crystal & symmetry & method & result \\
\hline
trigonal SnSbTe & P$\bar{3}$m1 & r2SCAN meta-GGA & spectral bandwidth of optical hyperbolicity 0.00 eV; C* 2; lightness L* 80; a* -1; yellowness (b*) -2; flat-surface absorptance averaged over the solar spectrum 45 % \\
cubic BaPt$_{4}$Ge$_{12}$ & Im$\bar{3}$ & a learned potential, quasi-harmonic to first order, on a structure that the potential relaxed and DFT didn't & thermal expansion coefficient along the c axis at 300 K from a machine-learned potential 9.5 ppm/°C \\
tetragonal BaBe$_{4}$As$_{3}$ & P4/mmm & r2SCAN meta-GGA & ΔE$_{f}$ -0.4 eV atom⁻¹ \\
hexagonal NaHoGa$_{4}$ & P$\bar{6}$m2 & PBEsol, quasi-harmonic to first order & orientationally averaged linear TEC α at T = 300 K (GGA-PBEsol) 18.0 ppm/°C; Grüneisen γ (PBEsol, 300 K) 1.52; thermal pressure coefficient αK_T at 300 K (PBEsol) 3.13 MPa/K \\